Calculated properties

the gas-phase ligand exchange SiBr4 + AlH3 → SiHBr3 + AlH2Br by PBE0-D3(BJ)//ωB97X-D3(BJ) (remark: not checked against measurements) → H(products) − H(reactants) at 298 K -81.5 kJ mol⁻¹
gas-phase reaction CH2CHCHCH2 → CH2CHCHCH + H by rev-vdW-DF2//PBE0-D3(BJ) (remark: not checked against measurements) → 298 K enthalpy of reaction 462.9 kJ mol⁻¹
formation of Sc(SiClF₂)Cl₂ from ScCl₃ and SiF₂ via gas-phase insertion by CCSD(T)//ωB97X-D3(BJ) (remark: the same calculation in ωB97M-V missed its lab check on transition metals' reaction enthalpies; the bond is only partly broken in the product) → H(products) − H(reactants) at 298 K -72.3 kJ mol⁻¹
gas-phase reaction SiMe3(OiPr) → SiHMe3 + Me2CO by PBE0-D3(BJ) (remark: not checked against measurements) → molar enthalpy of reaction, Δ_rH_m, at 298 K 153.4 kJ mol⁻¹, entropy of reaction, ΔS_rxn (T = 298 K, P = 1 bar) 174 J/(mol K)